Simulation summary

r2SCAN-L gives the neutral Ir vacancy (V_Ir) in ZrIrIn₅ in P4/mmm, tetragonal (28-atom supercell, referenced to the pure elements) (remark: doubtful: it includes the strain energy of another functional's geometry) a formation energy of 1.03 eV. HSE06 hybrid DFT predicts that Nb₉Pd₂₅Au₂ in Cm, monoclinic (near configuration) (remark: doubtful: it includes the strain energy of another functional's geometry) has an interaction energy of the pair (negative for attraction) of 0.096 eV. HISS gives CdSnWO6 in P42nm a calculated widest gap near the Fermi level of 4.358 eV and a calculated gap between filled and empty levels of 4.358 eV. r2SCAN meta-GGA predicts that Ta substituting for W in VWRhPt in Pmmm (1 in 8) has a lattice constant a of 3.804 Å, a lattice constant b of 3.859 Å, a lattice constant c of 3.912 Å, a mean distance from the doped site to its 12 nearest neighbours of 2.754 Å and a change in volume per atom of 0.431 %. MACE-MPA-0 (machine-learned potential) predicts that Ba2NiPtGe6 in Amm2 has a shear modulus (Hill average) of 36.40 GPa, a Young's modulus (Hill average) of 92.94 GPa, a highest zone-centre vibration of the computed cell of 200.8 cm⁻¹, an energy of mixing from BaNiGe3 and BaPtGe3 in the I4mm structure of -4.608 meV/atom, a Poisson's ratio (Hill average) of 0.277 and a longitudinal speed of sound in a polycrystal of 3.984 km/s. LAK gives the neutral Fe vacancy (V_Fe) in calcite-type iron borate in R3̄c, rhombohedral (40-atom supercell, referenced to the pure elements) (remark: doubtful: it includes the strain energy of another functional's geometry) a formation energy of 8.11 eV. HSE06 hybrid DFT gives the (110) surface plane of V₂MoCr in P4/mmm, tetragonal (4.2 Å slab) a work function of 4.63 eV. r2SCAN meta-GGA predicts that Ge substituting for Si in HfNi2Si2 in I4/mmm (1 in 18) has a density of states within about 0.4 eV of the Fermi level of 0.508 states/eV per atom. DFT (PBEsol) predicts that the neutral Ba vacancy (V_Ba) (13-fold site) in Ba₃SnO in Imma, orthorhombic (30-atom supercell, referenced to the pure elements) has a formation energy of 1.83 eV. r2SCAN+SOC predicts that the (100) surface plane of Cs₂IrCl₄Br₂ in I4/mmm, tetragonal (3.7 Å slab) (remark: doubtful) has a surface energy of 0.15 J/m2. PBEsol+D3(BJ) predicts that a neutral Se interstitial in Cd5HgS4Se2 in P3m1 (36-atom cell, from the pure elements) (remark: doubtful: it includes the strain energy of another functional's geometry) has a formation energy of 0.98 eV. HSE06+D3(BJ) predicts that BiSb₂Te₄ in R3̄m, rhombohedral (remark: doubtful) has a density of states within about 0.2 eV of the Fermi level of 0.436 states/eV per atom. DFT (PBEsol) gives the (110) surface of SrPtO3 in Cmcm (6.1 Å film) a work function of 4.31 eV. r2SCAN+rVV10 gives a substitutional Sr impurity at the Y site (Sr_Y) (site 2 of 3) in B-type yttria (substituted fraction x = 1/12) a net spin moment of the cell of 1 μB and a largest spin moment on one atom of 0.500 μB. AM05+U gives a substitutional Sn impurity at the Ta site (Sn_Ta) in trirutile nickel tantalate (substituted fraction x = 1/8) a net spin moment of the cell of 7.007 μB and a largest spin moment on one atom of 1.795 μB. BEEF-vdW gives the (010) surface plane of Hf₂N₂O in P2₁/m, monoclinic (3.4 Å slab) an ionization energy of 5.14 eV. r2SCAN meta-GGA predicts that the (010) surface plane of strontium carbonate (SrCO₃) in P2₁/m, monoclinic (7.6 Å slab) has an ionization energy of 6.10 eV. WC predicts that the (10-10) surface of Y2Pt4InAl in P-3m1 (11.5 Å film) (remark: doubtful: it includes the strain energy of another functional's geometry) has a surface energy of 1.94 J/m2. r2SCAN meta-GGA predicts that a substitutional Sb impurity at the Al site (Sb_Al) in purple plague (AuAl₂) (substituted fraction x = 1/16) has a substitution energy of 1.27 eV. r2SCAN+SOC gives Hf₅AgSn₃ in P6₃/mcm, hexagonal a density of states within about 0.4 eV of the Fermi level of 0.647 states/eV per atom. r2SCAN meta-GGA gives the neutral Te vacancy (V_Te) (next to 5 Pb and 1 Sn) in Pb₃SnTe₄ in Cmmm, orthorhombic (32-atom supercell, referenced to the pure elements) a formation energy of 2.35 eV. HSE06 hybrid DFT gives the (100) surface of IrCoNi2Al4 in I4mm (8.0 Å film) a calculated band gap of 0.00 eV. rev-vdW-DF2 predicts that a sheet of CoCl3 in R-3 (1 layer) has an electron affinity of 5.53 eV. vdW-DF-C09 gives a sheet of HfZr2TiTe8 in P2/m (1 layer) (remark: doubtful: it includes the strain energy of another functional's geometry) a formation energy of -0.71 eV/atom.